Calculated properties

Ti5TaAl2C4 in P3m1 by MS-B86bl → atomic volume 12.8 A^3/atom